Simulation summary

When UFeGa5 in P4/mmm (+2% uniaxial strain along [110]) is calculated with PBEsol+SOC (remark: doubtful), the magnetization M is 0.00 Bohr magnetons per atom.